Calculated properties

| Crystal | Case | Method | Kinetic energy of the primary knock-on atom at 766.52 fs [eV] | Kinetic energy of the primary knock-on atom at 1146.71 fs [eV] |
|---|---|---|---|---|
| MoS2 | primary Mo recoil, 2H polytype, bonded to 6 S, 150-atom cell at 0 K, at r2SCAN+rVV10's lattice, kicked along [-0.32 1 -0.68 -0.47], 16° from pointing at a bonded neighbour, on a line that passes 0.7 Å from the S atom 2.3 Å ahead, one trajectory after a recoil of 22.6 eV | r2SCAN molecular dynamics | 0.29 | 0.11 |